DFT results

When a free pair of neutral cobalt atoms (lowest of the calculated electronic states) is calculated with scalar-relativistic r2SCAN, the highest occupied orbital energy (1.2 Å apart) is -2.83 eV, the highest occupied orbital energy (1.3 Å apart) is -2.97 eV, the highest occupied orbital energy (1.4 Å apart) is -3.76 eV, the highest occupied orbital energy (1.5 Å apart) is -3.40 eV, the highest occupied orbital energy (1.6 Å apart) is -3.18 eV and the highest occupied orbital energy (1.8 Å apart) is -4.25 eV.
We ran scalar-relativistic r2SCAN on the rhodium–tellurium neutral-atom pair in isolation (lowest of the calculated electronic states) and found that its highest occupied orbital energy (0.35 Å apart) is -4.16 eV, its highest occupied orbital energy (0.4 Å apart) is -4.68 eV, its highest occupied orbital energy (0.45 Å apart) is -4.02 eV, its highest occupied orbital energy (0.5 Å apart) is -5.10 eV, its highest occupied orbital energy (0.6 Å apart) is -4.86 eV and its highest occupied orbital energy (0.7 Å apart) is -3.21 eV.